Simulation summary

r²SCAN+rVV10 gives trigonal Cs6Fe4O7Te2 (P-3m1) a largest atomic moment of 3.43 μB, a magnetisation of 0.00 T and a lead of parallel spins over the best other order of -468 meV per magnetic atom. HSE06 gives tetragonal NaHgF4 (I-4m2) a largest atomic moment of 0.34 μB, a magnetisation of 0.00 T and a lead of parallel spins over the best other order of -4 meV per magnetic atom. r2SCAN gives orthorhombic CsRbNiO3 (Ama2) a largest atomic moment of 1.79 μB, a magnetisation of 0.00 T and a lead of parallel spins over the best other order of -326 meV per magnetic atom. r2SCAN gives orthorhombic K3Mo6O16 (Pmma) (remark: the magnetic order is undecided) a largest atomic moment of 0.40 μB, a magnetisation of 0.00 T and a size of the spin polarisation at Fermi level of 0.0 %.